DFT results

At the transition-state theory on rev-vdW-DF2//r2SCAN+rVV10 level, the reaction AlH3(NMe3) → AlH3* + NMe3* (AlH3(NMe3) = trihydrido(trimethylamine)aluminium) at a full inhibitor layer of aniline (bound by aniline → C6H6N* + ½ H2; 5.4 per nm²) on clean Cu(111) (1.48 nm² cell, gas at 10 Pa) (remark: not checked against measurements; a surface atom is drawn up, over an unknown barrier; an inhibitor lifts off the surface, over an unknown barrier; from a constrained structure, not a true saddle; includes a rearrangement of the surface; other bonds change too; the final products' energy is unknown; with estimated vibrations) shows a log10(net TOF / s⁻¹) at 150 °C, without competing reactions of -23.9, a log10(net TOF / s⁻¹) at 250 °C, without competing reactions of -19.3 and a log10(net TOF / s⁻¹) at 350 °C, without competing reactions of -16.2. According to transition-state theory on r2SCAN+rVV10, the reaction O-H* + Hf(NMe2)4 → O-Hf(NMe2)3* + HNMe2 (Hf(NMe2)4 = tetrakis(dimethylamido)hafnium) at a full inhibitor layer of dichlorodimethylsilane (bound by SiMe2Cl2 + H* → SiC2H6Cl* + HCl; 3.3 per nm²) on amorphous HfO2 with 6.7 OH/nm² (1.19 nm² cell, gas at 10 Pa) (remark: not checked against measurements; a surface atom is drawn up, over an unknown barrier; one patch of a glass that a learned potential made; with estimated vibrations) has a log10(net TOF / s⁻¹) at 150 °C, without competing reactions of -27.6, a log10(net TOF / s⁻¹) at 250 °C, without competing reactions of -23.4 and a log10(net TOF / s⁻¹) at 350 °C, without competing reactions of -20.4. At the transition-state theory on rev-vdW-DF2//r2SCAN+rVV10 level, the reaction MoO2Cl2 → MoO2Cl2* (between the inhibitors) at a full inhibitor layer of butanethiol (bound by BuSH → C4H9S* + ½ H2; 6.1 per nm²), less one molecule per cell, on clean W(110) (1.48 nm² cell, gas at 10 Pa) (remark: not checked against measurements; from a constrained structure, not a true saddle; its electronic state is in doubt; the adsorbed precursor is ionized, so this holds only at about one per cell; the inhibitors move aside, over an unknown barrier; the reference layer relaxed to a lower form; the top may be a constrained point on the way into the layer; with estimated vibrations) shows a log10(net TOF / s⁻¹) at 250 °C, without competing reactions of 3.1, a log10(net TOF / s⁻¹) at 400 °C, without competing reactions of 2.3 and a log10(net TOF / s⁻¹) at 550 °C, without competing reactions of 1.8. At the transition-state theory on ωB97M-V//r2SCAN+rVV10 level, the reaction O-[C3H9Si]* + Mo(MeCp)(CO)2(NO) → O-Mo(CO)2(NO)* + [C3H9Si]MeCp (Mo(MeCp)(CO)2(NO) = dicarbonyl(methylcyclopentadienyl)(nitrosyl)molybdenum) at a full inhibitor layer of (dimethylamino)trimethylsilane (bound by SiMe3(NMe2) + H* → SiC3H9* + C2H7N; 2.8 per nm²), less one molecule per cell, on amorphous SiO2 with 4.1 OH/nm² (1.45 nm² cell, gas at 10 Pa) (remark: not checked against measurements; a higher saddle may lie on the way; an unconfirmed saddle; one patch of a glass that a learned potential made; the slab has a lower form; with estimated vibrations) shows a log10(net TOF / s⁻¹) at 150 °C, without competing reactions of -36.5, a log10(net TOF / s⁻¹) at 250 °C, without competing reactions of -29.7 and a log10(net TOF / s⁻¹) at 350 °C, without competing reactions of -25.1. According to transition-state theory on rev-vdW-DF2//r2SCAN+rVV10, the reaction Ru(acac)2(CO)2 → Ru(acac)2(CO)* + CO (Ru(acac)2(CO)2 = bis(acetylacetonato)dicarbonylruthenium) on amorphous Al2O3 with 7.2 OH/nm² (2.22 nm² cell, gas at 10 Pa) (remark: this method missed its lab check on sticking probabilities; a higher saddle may lie on the way; an unconfirmed saddle; an upper limit; one patch of a glass that a learned potential made; the slab has a lower form; with estimated vibrations) has a log10(net TOF / s⁻¹) at 150 °C, without competing reactions of -14.4, a log10(net TOF / s⁻¹) at 250 °C, without competing reactions of -12.3, a log10(net TOF / s⁻¹) at 350 °C, without competing reactions of -10.8 and a log10(net TOF / s⁻¹) at 450 °C, without competing reactions of -9.7. According to transition-state theory on rev-vdW-DF2//r2SCAN+rVV10, the reaction RuO4 → RuO3* + O* at a full inhibitor layer of butyltrihydroxysilane (bound by Si(nBu)(OH)3 → SiC4H11O3* + ½ H2; 5.1 per nm²), less one molecule per cell, on clean Ru(0001) (1.57 nm² cell, gas at 10 Pa) (remark: not checked against measurements; from a constrained structure, not a true saddle; the adsorbed precursor is ionized, so this holds only at about one per cell; the reference layer relaxed to a lower form; the top may be a constrained point on the way into the layer; with estimated vibrations) has a log10(net TOF / s⁻¹) at 150 °C, without competing reactions of 0.2, a log10(net TOF / s⁻¹) at 250 °C, without competing reactions of 0.4 and a log10(net TOF / s⁻¹) at 350 °C, without competing reactions of 0.4. According to transition-state theory on rev-vdW-DF2//r2SCAN+rVV10, the reaction LaCp3 → La(C5H5)2* + C5H5* (LaCp3 = tris(cyclopentadienyl)lanthanum) on clean TiN(100) (1.16 nm² cell, gas at 10 Pa) (remark: this method missed its lab check on sticking probabilities; crowded by its periodic images; the path was followed in a higher electronic state; the product can fall back, so it assumes a further step that takes 1 s; with estimated vibrations) has a log10(net TOF / s⁻¹) at 150 °C, without competing reactions of -5.1, a log10(net TOF / s⁻¹) at 250 °C, without competing reactions of -6.9, a log10(net TOF / s⁻¹) at 350 °C, without competing reactions of -8.0 and a log10(net TOF / s⁻¹) at 450 °C, without competing reactions of -8.8. At the transition-state theory on r2SCAN+rVV10 level, the reaction Ru(tmm)(CO)3 → Ru(tmm)(CO)2* + CO (Ru(tmm)(CO)3 = tricarbonyl(trimethylenemethane)ruthenium) at a full inhibitor layer of acetic acid (bound by AcOH + OH* → C2H3O2* + H2O; 4.1 per nm²), less one molecule per cell, on amorphous MoO3, OH coverage 4.1 nm⁻² (native MoOx model) (1.46 nm² cell, gas at 10 Pa) (remark: not checked against measurements; a structure isn't fully relaxed; from a constrained structure, not a true saddle; one patch of a glass that a learned potential made; the reference layer relaxed to a lower form; the separated products may be too high; with estimated vibrations) shows a log10(net TOF / s⁻¹) at 150 °C, without competing reactions of -14.7 and a log10(net TOF / s⁻¹) at 350 °C, without competing reactions of -9.9.